Calculated properties

crystal, space group, case, functional, remark, energy of the lowest-lying plasmon mode for the most conducting or the mean polarization [eV]
SrMg₂Pd, Cmcm, -, "r2SCAN, for the best-conducting or the mean polarisation", -, 8.95
ThGeS, P4/nmm, -, "r2SCAN+rVV10, for the best-conducting or the mean polarisation", above a zero of ε1 at 1.61 eV that is too damped to count, 16.88
NaW₂O₆, P4/mmm, -, "r2SCAN, for the best-conducting or the mean polarisation", -, 2.03
Cs₄PtAu₃, C2/m, -, "r2SCAN+rVV10, for the best-conducting or the mean polarisation", -, 4.54
LiBiSb₂, P4/mmm, "wavelength: 300, thickness: 10", "PBEsol, for the best-conducting or the mean polarisation", -, 4.29
AuGa₂, Fm3̄m, -, "r2SCAN, for the best-conducting or the mean polarisation", -, 14.73
HfZrSiI2, P3m1, -, "r2SCAN+rVV10, for the best-conducting or the mean polarisation", -, 1.56
YPdIn₂, Cmcm, "wavelength: 633, thickness: 10", "PBEsol, for the best-conducting or the mean polarisation", -, 12.07
SrRhSn₂, Cmcm, -, "r2SCAN, for the best-conducting or the mean polarisation", -, 12.82
Ba2Ir2I, R-3m, "wavelength: 1550, thickness: 10", "PBE, for the best-conducting or the mean polarisation", -, 4.51
NaMgSn, P6₃/mmc, -, "r2SCAN+rVV10, for the best-conducting or the mean polarisation", -, 3.48
In₉Ta₄F₂₄, P1̄, "wavelength: 633, thickness: 10", "r2SCAN+rVV10, for the best-conducting or the mean polarisation", -, 3.76
ScSiH, Cmcm, -, "r2SCAN+rVV10, for the best-conducting or the mean polarisation", -, 16.83
BaCuBiAs, I4/mmm, "wavelength: 555, thickness: 10", "r2SCAN, for the best-conducting or the mean polarisation", -, 2.34
In₂MoS₂, P3m1, "wavelength: 633, thickness: 10", "r2SCAN+rVV10, for the best-conducting or the mean polarisation", above a zero of ε1 at 2.64 eV that is too damped to count, 9.20
BaCu4As2, Cmmm, -, "r2SCAN+rVV10, for the best-conducting or the mean polarisation", above a zero of ε1 at 1.58 eV that is too damped to count, 13.19
CaPdP, P6₃/mmc, -, "r2SCAN, for the best-conducting or the mean polarisation", -, 3.63
MgIrBi, F4̄3m, -, "r2SCAN, for the best-conducting or the mean polarisation", above a zero of ε1 at 3.25 eV that is too damped to count, 14.37
LiTlSb2, P4/mmm, -, "r2SCAN, for the best-conducting or the mean polarisation", -, 11.97
PdTe₅, P3̄m1, "wavelength: 532, thickness: 10", "PBEsol, for the best-conducting or the mean polarisation", -, 18.02
MgPd₂Sn₂, P3̄m1, "wavelength: 633, thickness: 10", "r2SCAN, for the best-conducting or the mean polarisation", -, 12.58
Zr₂B, P3̄m1, "wavelength: 633, thickness: 10", "PBEsol, for the best-conducting or the mean polarisation", above a zero of ε1 at 1.95 eV that is too damped to count, 17.72
LuB2C2, P4/mbm, -, "r2SCAN, for the best-conducting or the mean polarisation", -, 20.57
Li6Cu8Zn15, R-3m, -, "r2SCAN, for the best-conducting or the mean polarisation", -, 13.04
BaSrCu4As4, P4mm, -, "r2SCAN, for the best-conducting or the mean polarisation", above a zero of ε1 at 2.00 eV that is too damped to count, 13.85
MgAuGa, Pnma, -, "r2SCAN, for the best-conducting or the mean polarisation", -, 12.59
BaSrMg2Rh, Pmmn, -, "r2SCAN, for the best-conducting or the mean polarisation", -, 6.80
CaAlSi₃, P3m1, -, "r2SCAN, for the best-conducting or the mean polarisation", above a zero of ε1 at 1.44 eV that is too damped to count, 15.07
SrMgCd₂, Cmcm, "wavelength: 300, thickness: 10", "PBE, for the best-conducting or the mean polarisation", -, 8.10
Lu₂H₃Br₂, R3̄m, -, "r2SCAN+rVV10, for the best-conducting or the mean polarisation", -, 1.41
ThIBr, P6₃/mmc, -, "r2SCAN, for the best-conducting or the mean polarisation", -, 1.81
SrCdBi₂, I4/mmm, -, "r2SCAN, for the best-conducting or the mean polarisation", -, 11.73